an adlayer of CuCp on Al-terminated θ-CuAl2(001) (surface cell area 1.83 nm²) was studied in rev-vdW-DF2 (remark: the surface itself rearranges), where its eΦ at an adsorbate coverage of 3.8 per nm² equals 4.29 eV, its mean Bader partial charge summed over each adsorbate, at 3.8 adsorbates per square nanometer equals -1.18 e, its eΦ at an adsorbate coverage of 4.4 per nm² equals 4.58 eV, its mean Bader partial charge summed over each adsorbate, at 4.4 adsorbates per square nanometer equals -1.24 e, its eΦ at an adsorbate coverage of 4.9 per nm² equals 4.78 eV and its mean Bader partial charge summed over each adsorbate, at 4.9 adsorbates per square nanometer equals -1.27 e. an isolated Ca⁰–Cr⁰ atom pair (lowest electronic state found, unrestricted calculation) was studied in scalar-relativistic r²SCAN, where its 2M_S at R = 0.2 Å equals 0.00, its 2M_S at R = 0.25 Å equals 0.00, its 2M_S at R = 0.3 Å equals 0.00, its 2M_S at R = 0.35 Å equals 0.00, its 2M_S at R = 0.4 Å equals 0.00 and its 2M_S at R = 0.45 Å equals 0.00. an isolated C⁰–Mn⁰ atom pair (lowest electronic state found, unrestricted calculation) was studied in scalar-relativistic r²SCAN, where its ⟨S²⟩ at 0.1 Å equals 0.75, its ⟨S²⟩ at 0.125 Å equals 0.75, its ⟨S²⟩ at 0.15 Å equals 0.75, its ⟨S²⟩ at 0.2 Å equals 0.75, its ⟨S²⟩ at 0.25 Å equals 0.75 and its ⟨S²⟩ at 0.3 Å equals 0.75. An In atom (neighbours O at 2.07, 2.13, 2.19, 2.20 and 2.25 Å; H at 1.85 Å; nearest metal In at 3.13 Å; 1.85 Å from the defect) at interstitial H (charge -1; as H on metal; nearest metals In at 1.9 Å, Ga at 2.4 Å, In at 2.6 Å, Ga at 2.9 Å and In at 3.0 Å) in amorphous In-Ga oxide (In:Ga = 2:1) was studied in HSE06 ΔSCF on r²SCAN geometries (remark: not checked against measurements; a learned potential made the glass; usually not the lowest form at this charge; without the cell's charged background, about 0.2 eV higher per unit of positive charge), where its In 3d core-level shift (CLS) from the mean In binding energy in the pristine film equals -0.72 eV. Within DD-RSH-CAM, the point defect Wᵢ in ordered Hf₀.₅Zr₀.₅O₂ (space group No. 65) (remark: a lower state may be missing; spin-orbit coupling matters here, and is left out; less sure for a partly filled d or f shell; the carriers may be the host's own; a charge may not be stable; this method missed its lab check) is found to have a (-2/-4) defect level above the top of the valence band of 5.81 eV and a (-2/-4) defect level below the bottom of the conduction band of 0.64 eV. Within r²SCAN+rVV10, AlMe3 adsorbed on bare amorphous InGaZnO4 (not dissociated, surface concentration 0.86E14 cm-2) (remark: one small patch, and a learned potential made the glass; at best metastable, as a reacted form is lower in r2SCAN+rVV10) is found to have a Bader charge on the adsorbate (net, positive for electron loss) of 0.28 e and an E_vac(after adsorption) − E_vac(before adsorption) of -0.39 eV. Within ωB97X-D3(BJ), gaseous Ga(NCO) (name: (isocyanato)gallium) is found to have a zero-point energy correction of 0.340 eV and a maximum harmonic vibrational wavenumber of 2334 cm^-1. Within r²SCAN+rVV10 on r²SCAN geometries, an added Zn atom in a-SiCN:H (H content 21 at.%) (q = +1, EF = Eg/2 above the VBM, average of the lowest-energy sites of all cells) (remark: not checked against measurements; the glass is a bond-switching model; the guest binds to a flaw of the glass in some cells; charge or spin leaves the guest in some cells) is found to have a solution energy relative to bulk Zn of 0.83 eV and a solution energy relative to an isolated Zn atom of -0.86 eV.